Simulation summary

r2SCAN run on hexagonal Tb3FeGaS7 [P6_3, no. 173] finished: first-neighbor distance r(Ga–S) = 2.24 Å, first-neighbor distance r(Fe–S) = 2.48 Å, first-neighbor distance r(Tb–S) = 2.76 Å
r2SCAN+rVV10 run on orthorhombic BiN2F5 [Immm, no. 71] finished: m_e* = 1.60 m0
r2SCAN run on tetragonal Mn8Co [I4/mmm, no. 139] finished: atomic volume = 14.1 Å3/atom
r2SCAN+rVV10 run on monoclinic Cs3GeTe3 [C2/c, no. 15] finished: main component V_zz of the EFG tensor at Ge = -2.38 ×10²¹ V/m², electric field gradient asymmetry η at the germanium nucleus = 0.65, Ge quadrupolar coupling constant C_Q (absolute value) = 11.3 MHz, highest pure quadrupole resonance frequency of germanium = 1.81 MHz
r2SCAN+U run on orthorhombic Na2NiRhF8 [Cmmm, no. 65] finished: maximum local spin magnetic moment μ_spin within a sphere = 1.72 μ_B
r2SCAN run on ScCo3C [Pm-3m] finished: real part of the dielectric function at 633 nm = 17, optical dielectric constant (imaginary part, 633 nm) = 22
r2SCAN+U run on triclinic Tl2U3TaO12 [P-1, no. 2] finished: first-neighbor distance r(Ta–O) = 1.98 Å, first-neighbor distance r(U–O) = 2.02 Å, first-neighbor distance r(Tl–O) = 2.77 Å
r2SCAN run on monoclinic Ni5B2 [C2/c, no. 15] finished: first-neighbor distance r(Ni–B) = 1.98 Å
r2SCAN+rVV10 run on triclinic C24H40N2O4 [P-1, no. 2] finished: pressure derivative of the band gap = -14.7 meV/GPa, calculated band-gap deformation potential dE_g/d ln V = 0.21 eV, calculated dE_g^dir/d ln V = 0.21 eV, incompressibility K = 14.1 GPa
r2SCAN run on Ba3BiSc2O9 [P-3m1] finished: Curie temperature = 149 K, mean-field transition temperature T_MF = 240 K, Curie-Weiss temperature θ_CW = 240 K, magnon bandwidth W = 666 meV
r2SCAN run on orthorhombic BaZnGa2Sn [Imm2, no. 44] finished: Bader volume averaged over Ba sites = 26.9 Å^3, Bader volume averaged over Zn sites = 19.5 Å^3, Bader volume averaged over Ga sites = 22.9 Å^3, Bader volume averaged over Sn sites = 28.1 Å^3
r2SCAN run on rhombohedral Hf2Co3Zn [R-3m, no. 166] finished: mean-field transition temperature T_MF = 855 K, Curie-Weiss temperature θ_CW = 855 K